First-principles data

V₂CuTe₄ [C2/m, no. 12] | r²SCAN+rVV10 | volume: 23.3 Å³/atom
Cu7Ge [Fm-3m] | DFT-PBEsol | volume: 11.7 Å³/atom
Ag₂Ba₃S₄ [C2/m, no. 12] | DFT (r2SCAN) | volume: 26.7 Å³/atom
TaUO₅ [P222₁, no. 17] | DFT (r2SCAN) | volume: 14.1 Å³/atom
Gd3BiO4Br4 [Amm2] | DFT (r2SCAN) | volume: 21.6 Å³/atom
Sr3Ir [Cmcm] | optB86b-vdW | volume: 34.9 Å³/atom
Au3In20CrSe32 [Fmm2] | r²SCAN+rVV10 | volume: 28.1 Å³/atom
La₅CaS₈ [I4̄, no. 82] | r²SCAN+rVV10 | volume: 23.5 Å³/atom